DFT results

We ran r2SCAN+rVV10 on MeCHO adsorbed on Mo(110), with half a layer of O in threefold hollows (2×1) (not dissociated, surface concentration 0.89E14 cm-2) and found that its shortest C_ads–Mo_surf bond distance is 2.36 Å, its shortest O_ads–Mo_surf bond distance is 2.06 Å, its largest-magnitude change in C-O bond length on adsorption (signed) is 0.195 Å, its largest-magnitude change in C-H bond length on adsorption (signed) is -0.010 Å and its largest-magnitude change in C-C bond length on adsorption (signed) is 0.010 Å.